| compound | system | functional | remark | modification-induced vacuum level shift, measured against the potential deep inside the slab [eV] |
|---|---|---|---|---|
| α-Al2O3(1-102) (initially bare) after replacement of 1.6 O/nm² with 2 F per O | 1.22 nm² cell | rev-vdW-DF2//r2SCAN+rVV10 | a rebuilt layer, which a real surface needn't reach | 0.60 |
| HCl-adsorbed Si(100) (θ = 5.1 HCl/nm², clean starting surface: p(2×2), buckled dimers) | 1.18 nm² cell | RPBE//r2SCAN+rVV10 | a rebuilt layer, which a real surface needn't reach; r2SCAN+rVV10 missed its lab check on level shifts | 0.39 |